When Be on Al's site in zinc-blende AlP (F-43m) (charge -1) is calculated with HSE06, the nearest-neighbor Be–P distance (4 P atoms) is 2.23 angstrom and the k<sub>stretch</sub>(Be–P) for the 4 nearest P atoms is 3.6 eV/Å².

We ran PBEsol on Be on In's site in zinc-blende InP (F-43m) (charge -1) and found that its nearest-neighbor Be–P distance (4 P atoms) is 2.25 angstrom and its k<sub>stretch</sub>(Be–P) for the 4 nearest P atoms is 3.1 eV/Å².